First-principles data

Compound, System, Theory, Remark, Shift on doping of the lowest level into which the conduction band edge splits [eV], Spectral weight of the lowest level into which the conduction band edge splits [%], Shift on doping of the second-lowest level into which the conduction band edge splits [eV], Spectral weight of the second-lowest level into which the conduction band edge splits [%]
β-Ga2O3 (C2/m) with Bi on 4.17% of the Ga sites (1.6×10²¹ cm⁻³), "periodic array of neutral dopants, site beside 6 O, at the undoped r2SCAN lattice, site symmetry m, no spin-orbit coupling", TASK on r2SCAN geometries, not checked against measurements; the conduction band edge is ill-defined, -2.800, 19, 0.328, 79